DFT results

[r²SCAN] interstitial H close to the interfaces between SiO2 and both polar basal faces of 4H-SiC (model 3), 1.7 Å into the 4H-SiC from interface 1, the Si face, (0001), of 4H-SiC against SiO2, bonded to 1 C at charge +1, bonded to 3 Si at charge -1 (remark: one site in one model; a metastable level in HSE06; the same calculation in HSE06 missed its lab check): transition level above valence band of 4H-SiC (+1/0) = 1.95 eV, transition level above valence band of 4H-SiC (0/-1) = 1.19 eV